{"compound": "PtTi2Zn2", "space_group": "I4/mmm", "method": "r2SCAN", "magnitude of the Ti spin magnetic moment with spin-orbit coupling [Bohr magnetons]": 0.75}